{"compound": "Rb2PbSe2O8", "space_group": "R-3m, No. 166", "method": "PBEsol", "orientationally averaged effective hole mass (harmonic average) [mₑ]": 2.766, "modulus of rigidity (Hill average) [GPa]": 17.41, "E_VRH [GPa]": 45.52, "elastic stiffness c11 [GPa]": 62.39, "elastic stiffness c12 [GPa]": 32.94}
{"compound": "CuZn2AlTe4", "space_group": "Aem2, No. 39", "method": "PBEsol", "remark": "doubtful", "orientationally averaged effective hole mass (harmonic average) [mₑ]": 0.212}